DFT results

Compound & Case & Method & Remark & Result \\
\hline
CH2CHCH2* on Co/Si-terminated CoSi2(110) & A = 1.21 nm² & optB88-vdW//rev-vdW-DF2 & not checked against measurements & average formation energy per adsorbate at a coverage of 7.4 nm⁻², relative to gas-phase CH4 and H2 3.10 eV \\
CHC* on Hf/N-terminated HfN(100) & A = 1.03 nm² & optB88-vdW//rev-vdW-DF2 & not checked against measurements & average formation energy per adsorbate at a coverage of 2.9 nm⁻², relative to gas-phase CH4 and H2 2.95 eV; average formation energy per adsorbate at a coverage of 4.9 nm⁻², relative to gas-phase CH4 and H2 3.02 eV; average formation energy per adsorbate at a coverage of 5.8 nm⁻², relative to gas-phase CH4 and H2 3.05 eV; average formation energy per adsorbate at a coverage of 6.8 nm⁻², relative to gas-phase CH4 and H2 3.09 eV \\